Calculated properties

crystal; space group; case; method; remark; result
VZrS₃Se; Pm; -; vdW-DF; -; "density of states within about 0.2 eV of the Fermi level 0.520 states/eV per atom; spin polarisation near the Fermi level 88.74 %; largest spin moment on one atom 1.167 μB"
Mn₂N (dimanganese nitride); P6₃/mmc; -; PET-OMat-S (machine-learned potential); -; bulk modulus 348 GPa
ordered YAs₀.₅Sb₀.₅; P3̄m1; -; SOGGA; doubtful: it includes the strain energy of another functional's geometry; formation energy -1.27 eV/atom
ordered AlP₀.₂Sb₀.₈; I4̄; at 4.5 GPa; TASK; -; calculated band gap 1.89 eV